Task: estimate the r²SCAN molecular dynamics result for one impact of a neutral 25 eV Ar atom on amorphous SiO2 bearing OH, in a rearranged configuration (incident along the normal, on a line that passes 1.06 Å from O 2.2 Å below the top and 1.50 Å from Si 2.4 Å below the top, slab at 0 K) (remark: the total energy wasn't well conserved; one trajectory, not a mean; a learned potential made the glass).
Answer: greatest recoil energy of any of the slab's O atoms 6.33 eV, greatest recoil energy of any of the slab's Si atoms 1.01 eV and greatest recoil energy of any of the slab's H atoms 0.35 eV

Task: estimate the r²SCAN molecular dynamics result for one impact of a neutral 5 eV Cl atom on clean (-111) surface of monoclinic HfO2 (incident along the normal, on a line that passes 0.80 Å from O 1.2 Å below the top and 1.59 Å from Hf 1.2 Å below the top, slab at 0 K) (remark: the total energy wasn't well conserved; one trajectory, not a mean).
Answer: greatest recoil energy of any of the slab's O atoms 1.23 eV and greatest recoil energy of any of the slab's Hf atoms 0.60 eV